Calculations on Li6Cu2In [Immm] with DFT-PBEsol yield an E_form of -0.07 eV atom⁻¹. Calculations on MnTaMoIr [F-43m] with DFT-r2SCAN (remark: doubtful) yield a bulk elastic modulus of 227 GPa. Calculations on Mg6Pd8SbAs [P2/m] (+0.5% biaxial strain in the (001) plane) with PET-MAD-S 1.6 (machine-learned potential) yield an E_strained − E_unstrained of 0.446 meV/atom and an average in-plane normal stress (+ tensile, − compressive) of 0.904 GPa. With DFT-r2SCAN, we obtain for La2Sc6SbAs7 [Imm2] a mean atomic volume of 23.5 Å³/atom.